Simulation summary

Formula & Space group & Functional & Refr. index & Optical birefringence & experimental value \\
\hline
BaBi2O6 & P-31m & r2SCAN, of the electrons alone, at long wavelengths & 1.993 & 0.289 & - \\
inverse trirutile Cr2WO6 & - & HSE06, on the structure from r2SCAN, of the electrons alone, at long wavelengths & 2.378 & 0.135 & - \\
LHO pyrochlore & - & PBEsol, of the electrons alone, at long wavelengths & 2.169 & 0.000 & - \\
K3V3O8 & P-3m1, trigonal & HSE06, on the structure from r2SCAN+U, of the electrons alone, at long wavelengths & 1.892 & 0.075 & - \\
La2W2O9 & P21/c & r2SCAN, of the electrons alone, at long wavelengths & 2.168 & 0.122 & - \\
ZnAlSbTe & R3m, rhombohedral & HSE06, of the electrons alone, at long wavelengths & 2.947 & 0.022 & - \\
kesterite Ag2ZnGeS4 & - & HSEsol, of the electrons alone, at long wavelengths & 2.456 & 0.045 & - \\
Ba4Hf3TiO12 & P4/mmm, tetragonal & HSE06, of the electrons alone, at long wavelengths & 2.096 & 0.004 & - \\
scheelite-type calcium molybdenum oxide & I41/a, tetragonal & r2SCAN, of the electrons alone, at long wavelengths & 1.935 & 0.003 & refractive index = 1.974 (powellite, tetragonal, at 589 nm), size of the birefringence = 0.011 (powellite, at 589 nm) \\
Ni2Mn3O8 & Pmn21, orthorhombic & HSE06, on the structure from r2SCAN+U, of the electrons alone, at long wavelengths & 2.479 & 0.398 & - \\
CuZnW2O8 & P-1, triclinic & HSE06, on the structure from r2SCAN, of the electrons alone, at long wavelengths & 2.176 & 0.199 & - \\
Mg5NiO6 & C2/m, monoclinic & HSE06, on the structure from r2SCAN, of the electrons alone, at long wavelengths & 1.799 & 0.002 & - \\